Calculated properties

crystal, case, functional, remark, result
aqueous Si etch reaction in which water assisted by NH2(CH2)2NH2 splits the Si-Si bond of the model cluster Si(SiH3)2(OH)-SiH3, "associative pathway, 3 additional explicit waters, etchant concentration 1 mol/L", ωB97M-V/SMD//B3LYP-D4, this method missed its lab check, "ΔG‡(25 °C, largest rise from reactants or any earlier minimum) 44.7 kJ/mol; log10 of the Eyring rate constant per bond (s⁻¹) at 25 °C and 1 M etchant 5.0; log_10 of the per-bond second-order Eyring rate constant (M⁻¹ s⁻¹) at 25 °C in the dilute limit 5.0"
H3O⁺-mediated hydrolysis of the Si–N bond of the SiO_xN_y model cluster Si(OSiH3)3-NHSiH3 in water, "3 additional explicit H₂O, etchant at 1 mol L⁻¹, alternative pathway (associative) rather than the lowest found", ωB97M-V/C-PCM//B3LYP-D4, this method missed its lab check; ωB97M-V's Si-N barriers are far below those from measured etch rates, "ΔG‡(25 °C, largest rise from reactants or any earlier minimum) 59.5 kJ/mol"
the aqueous cleavage of the Si-C bond of Si(CH2SiH3)2(OH)-CH2SiH3 (a cluster model of SiC or SiCO) by HF2⁻, "3 further explicit waters, etchant at 1 mol/L, an alternative to the lowest path found, dissociative path", r²SCAN-D4/SMD//B3LYP-D4, "this method missed its lab check; rough, as a constrained structure stands in for a saddle", "ΔG‡(25 °C, largest rise from reactants or any earlier minimum) 151.4 kJ/mol"
the aqueous cleavage of the Hf-N bond of Hf(OH)3-NH2 (a cluster model of the oxidised surface of a nitride of Hf) by HF, "3 further explicit waters, etchant at 1 mol/L, a path on which the metal first binds the new group", ωB97M-V/C-PCM//B3LYP-D4, "this method missed its lab check; the metal has fewer neighbors than in many solids, so may react far more easily than its film; the metal may hold too few waters; ωB97M-V's barriers on metals are below measured ones", "ΔG‡(25 °C, largest rise from reactants or any earlier minimum) 69.0 kJ/mol; log10 of the Eyring rate constant per bond (s⁻¹) at 25 °C and 1 M etchant 0.7"
aqueous cleavage of the Si-Si bond of SiH3-SiH3 (a cluster model of silicon) by HF2⁻ with NH4⁺, "alternative to the most favorable pathway found, direct with no intermediate adduct, 3 additional explicit H₂O, 1 M preformed etchant complex", DLPNO-CCSD(T)/CBS//B3LYP-D4 plus ωB97M-V/SMD solvation, this method missed its lab check, "ΔG‡(25 °C, largest rise from reactants or any earlier minimum) 111.9 kJ/mol"
"Si(CH3)(OH)2–NHSiH3 + H2O (aqueous Si–N cleavage, SiCN cluster model)", "+3 explicit H2O, pure H2O, associative, not the lowest path found", PBE0-D3(BJ)/SMD//B3LYP-D4, this method missed its lab check; ωB97M-V's Si-N barriers are far below those from measured etch rates, "ΔG‡(25 °C, largest rise from reactants or any earlier minimum) 98.8 kJ/mol"
"HF2⁻-mediated Si–O cleavage of SiF3-OGe(OH)3, a cluster model of oxidized SiGe, in aqueous solution", "3 additional H2O treated explicitly, etchant at 1 mol dm⁻³, associative route as a second alternative to the lowest found", ωB97M-V/C-PCM//B3LYP-D4, "this method missed its lab check; rough, as a constrained structure stands in for a saddle", "ΔG‡(25 °C, largest rise from reactants or any earlier minimum) 26.4 kJ/mol"
the aqueous cleavage of the Sb-O bond of Sb(OH)2-OSb(OH)2 (a cluster model of the native oxide of a III-V compound of Sb) by acid hydrolysis with H3O⁺, "3 further explicit waters, etchant at 1 mol/L, associative path", PBE0-D3(BJ)/SMD//B3LYP-D4, "this method missed its lab check; probably too high, as the hydronium must stay beside the bond", "ΔG‡(25 °C, largest rise from reactants or any earlier minimum) 18.2 kJ/mol; log10 of the Eyring rate constant per bond (s⁻¹) at 25 °C and 1 M etchant 9.6"